r²SCAN ΔSCF on r²SCAN+rVV10 geometries run on half-monolayer (2×1) phase of O in triply coordinated sites on Mo(110), Si atom (bonded to 4 H) of intact adsorbed SiH4, adsorbed at a surface density of 0.89 × 10¹⁴ per cm² (remark: not checked against measurements; at best metastable, as a reacted form is lower) finished: ΔBE(Si 2p3/2) vs. Si bonded to 4 H in gas-phase SiH4, after adding the work function Φ of the adsorbate-free surface = -1.57 eV, initial-state Si 2p3/2 CLS vs Si bonded to 4 H in SiH4(g), after adding Φ of the adsorbate-free surface = 1.34 eV, relaxation contribution to the Si 2p3/2 chemical shift relative to Si bonded to 4 H in the free SiH4 molecule, after addition of the adsorbate-free substrate's work function = -2.91 eV